DFT results

Zr2CoIr3Si4 (space group P-4m2) was studied in r2SCAN, where its elastic constant C11 equals 271 GPa, its elastic constant C12 equals 167 GPa, its elastic constant C13 equals 191 GPa, its elastic constant C33 equals 278 GPa, its elastic constant C44 equals 74.0 GPa and its elastic constant C66 equals 91.4 GPa.
C7H14O6 (space group C2) was studied in r²SCAN+rVV10, where its elastic constant C46 equals 0.4 GPa.
Within r²SCAN+rVV10, C8H5FO4 (space group P2_1/m) is found to have an elastic constant C46 of -1.8 GPa.
Within r²SCAN+rVV10, Rb3GePSe7 (space group P-1) is found to have an elastic constant C44 of 11.2 GPa, an elastic constant C55 of 8.5 GPa, an elastic constant C66 of 6.6 GPa, an elastic constant C14 of 0.2 GPa, an elastic constant C15 of 0.0 GPa and an elastic constant C16 of 0.6 GPa.
Within r2SCAN, ScBe13 (space group Fm-3c) is found to have an elastic constant C11 of 321 GPa, an elastic constant C12 of 12.1 GPa and an elastic constant C44 of 111 GPa.
CaMo3(BO3)4 (space group C2) was studied in r²SCAN+U, where its elastic constant C46 equals -16.8 GPa.
Within r²SCAN+rVV10, C8H6ClN3O2S4 (space group P-1) is found to have an elastic constant C45 of -2.6 GPa, an elastic constant C46 of 0.8 GPa and an elastic constant C56 of -2.6 GPa.
Within r2SCAN, Hf4Rh5Pt (space group C2/m) is found to have an elastic constant C44 of 74.9 GPa, an elastic constant C55 of 79.7 GPa, an elastic constant C66 of 83.7 GPa, an elastic constant C15 of 14.6 GPa, an elastic constant C25 of 10.2 GPa and an elastic constant C35 of -15.5 GPa.
Within r²SCAN+rVV10, RbTlAu2Se2 (space group Amm2) is found to have an elastic constant C11 of 31.2 GPa, an elastic constant C12 of 0.1 GPa, an elastic constant C13 of 25.2 GPa, an elastic constant C22 of 49.2 GPa, an elastic constant C23 of 1.7 GPa and an elastic constant C33 of 41.9 GPa.
dirubidium trisulfide (space group Cmc2_1) was studied in r²SCAN+rVV10, where its elastic constant C44 equals 9.0 GPa, its elastic constant C55 equals 12.8 GPa and its elastic constant C66 equals 13.9 GPa.
TiRhCuGa (space group F-43m) was studied in r2SCAN, where its elastic constant C11 equals 201 GPa, its elastic constant C12 equals 170 GPa and its elastic constant C44 equals 81.5 GPa.
EuAgSb (space group P63/mmc) was studied in r²SCAN+rVV10, where its elastic constant C11 equals 128 GPa, its elastic constant C12 equals 51.7 GPa, its elastic constant C13 equals 29.0 GPa, its elastic constant C33 equals 52.5 GPa and its elastic constant C44 equals 33.0 GPa.
Zr2Cu2Ga (space group P4/mbm) was studied in r2SCAN, where its elastic constant C11 equals 197 GPa, its elastic constant C12 equals 72.1 GPa, its elastic constant C13 equals 119 GPa, its elastic constant C33 equals 160 GPa, its elastic constant C44 equals 75.4 GPa and its elastic constant C66 equals 46.8 GPa.
Zr3Co2RhGa3 (space group P-62m) was studied in r2SCAN, where its elastic constant C11 equals 243 GPa, its elastic constant C12 equals 101 GPa, its elastic constant C13 equals 123 GPa, its elastic constant C33 equals 175 GPa and its elastic constant C44 equals 88.1 GPa.
SrAuGa (space group P-6m2) was studied in r2SCAN, where its elastic constant C11 equals 103 GPa, its elastic constant C12 equals 60.2 GPa, its elastic constant C13 equals 38.4 GPa, its elastic constant C33 equals 51.0 GPa and its elastic constant C44 equals 27.6 GPa.
SrC4O4·3H2O (space group P-1) was studied in r²SCAN+rVV10, where its elastic constant C11 equals 53.0 GPa, its elastic constant C12 equals 30.2 GPa, its elastic constant C13 equals 28.8 GPa, its elastic constant C22 equals 101 GPa, its elastic constant C23 equals 40.1 GPa and its elastic constant C33 equals 86.2 GPa.
Nb6IrAl (space group Pm-3) was studied in r2SCAN, where its elastic constant C11 equals 372 GPa, its elastic constant C12 equals 115 GPa and its elastic constant C44 equals 77.0 GPa.
Nd3MnGaS7 (space group P6_3) was studied in r2SCAN, where its elastic constant C11 equals 110 GPa, its elastic constant C12 equals 35.3 GPa, its elastic constant C13 equals 48.4 GPa, its elastic constant C33 equals 72.5 GPa and its elastic constant C44 equals 39.5 GPa.
Within r²SCAN+rVV10, AgInTeSe (space group I212121) is found to have an elastic constant C44 of 17.5 GPa, an elastic constant C55 of 17.6 GPa and an elastic constant C66 of 19.8 GPa.
Within r2SCAN, La2Ni (space group C2/m) is found to have an elastic constant C46 of -1.1 GPa.
Within r2SCAN, Sr4Ga(CN2)N3 (space group P2_1/c) is found to have an elastic constant C44 of 54.8 GPa, an elastic constant C55 of 37.4 GPa, an elastic constant C66 of 34.8 GPa, an elastic constant C15 of -32.9 GPa, an elastic constant C25 of -8.2 GPa and an elastic constant C35 of -14.6 GPa.
Sr3NiInO6 (space group C2/c) was studied in r²SCAN+U, where its elastic constant C46 equals -11.3 GPa.
Zr3NiRh2Al3 (space group P-62m) was studied in r2SCAN, where its elastic constant C11 equals 234 GPa, its elastic constant C12 equals 94.7 GPa, its elastic constant C13 equals 139 GPa, its elastic constant C33 equals 191 GPa and its elastic constant C44 equals 88.6 GPa.
Within r2SCAN, Cu3ZnF8 (space group P1) is found to have an elastic constant C44 of 11.1 GPa, an elastic constant C55 of 15.1 GPa, an elastic constant C66 of 28.3 GPa, an elastic constant C14 of 10.4 GPa, an elastic constant C15 of 1.3 GPa and an elastic constant C16 of -12.1 GPa.
CuP10 (space group P-1) was studied in r²SCAN+rVV10, where its elastic constant C45 equals -2.5 GPa, its elastic constant C46 equals 1.2 GPa and its elastic constant C56 equals 0.9 GPa.
Within r2SCAN, Sc4BiAsTe2 (space group P2/m) is found to have an elastic constant C44 of 55.8 GPa, an elastic constant C55 of 51.9 GPa, an elastic constant C66 of 43.6 GPa, an elastic constant C15 of -13.7 GPa, an elastic constant C25 of 15.0 GPa and an elastic constant C35 of -0.3 GPa.
YCrS3 (space group Pnma) was studied in r2SCAN, where its elastic constant C11 equals 180 GPa, its elastic constant C12 equals 61.0 GPa, its elastic constant C13 equals 73.6 GPa, its elastic constant C22 equals 157 GPa, its elastic constant C23 equals 47.7 GPa and its elastic constant C33 equals 130 GPa.
Within r2SCAN, KNb4O5F (space group P4/mmm) is found to have an elastic constant C11 of 457 GPa, an elastic constant C12 of 80.6 GPa, an elastic constant C13 of 63.2 GPa, an elastic constant C33 of 216 GPa, an elastic constant C44 of 57.8 GPa and an elastic constant C66 of 113 GPa.
Within r2SCAN, YScO2(O2) (space group Cm) is found to have an elastic constant C11 of 278 GPa, an elastic constant C12 of 144 GPa, an elastic constant C13 of 119 GPa, an elastic constant C22 of 241 GPa, an elastic constant C23 of 131 GPa and an elastic constant C33 of 243 GPa.
Within r²SCAN+rVV10, Dy2CdTe4 (space group Fd-3m) is found to have an elastic constant C11 of 59.8 GPa, an elastic constant C12 of 41.2 GPa and an elastic constant C44 of 19.2 GPa.
Within r2SCAN, Sr2In6Sn (space group P-3m1) is found to have an elastic constant C11 of 60.8 GPa, an elastic constant C12 of 33.4 GPa, an elastic constant C13 of 28.8 GPa, an elastic constant C33 of 66.9 GPa, an elastic constant C44 of 16.0 GPa and an elastic constant C14 of -4.1 GPa.
Within r²SCAN+rVV10, Y2PtTe (space group R-3m) is found to have an elastic constant C11 of 115 GPa, an elastic constant C12 of 42.8 GPa, an elastic constant C13 of 56.0 GPa, an elastic constant C33 of 122 GPa, an elastic constant C44 of 35.2 GPa and an elastic constant C14 of 15.0 GPa.